perovskite CaTiO3:Ba,Hf (4 Ba_Ca + 4 Hf_Ti per 8 f.u.) (one special quasirandom structure, stress-free, space group P1) was studied in r2SCAN+rVV10 (remark: not checked against measurements), where its average bond length dav of Ca equals 2.540 Å, its d_min of Ca bonds equals 2.361 Å, its effective number of neighbours coordinating calcium equals 7.6, its largest calcium shift from the ideal position equals 0.57 Å, its average bond length dav of Ba equals 2.810 Å and its d_min of Ba bonds equals 2.622 Å.